Computed values

F at a subsurface interstitial site of the Si/Ti-terminated TiSi(210) surface, axes b < c < a, 1.0 F atoms/nm², most stable site 2.15 to 4.3 Å deep by rev-vdW-DF2 -> F height above the topmost atoms of the clean surface -4.08 angstrom, shortest F–Ti distance 2.09 angstrom, shortest F–Si distance 2.49 angstrom, AIM atomic charge q_F -0.88 e